Simulation summary

r2SCAN gives a Ga atom (bonded to 4 O; 2.68 Å from the defect) at interstitial H (charge -1; as a hydroxyl; nearest metals Zn at 2.5 Å, In at 2.6 Å, In at 2.6 Å, Ga at 2.7 Å and Zn at 2.9 Å) in non-crystalline In–Ga–Zn oxide with [In]:[Ga]:[Zn] = 5:1:6 (remark: not checked against measurements; a learned potential made the glass; it may ionize in a larger cell; metals trap two of the electrons, and in HSE06 such forms are almost never as stable as charge +1; without the cell's charged background, about 0.2 eV higher per unit of positive charge; with the core hole its sign may differ) an initial-state Ga 1s binding-energy shift (relative to its element's mean in the defect-free film) of -0.37 eV and an initial-state Ga 1s binding-energy shift (relative to the same atom without the defect) of -0.22 eV.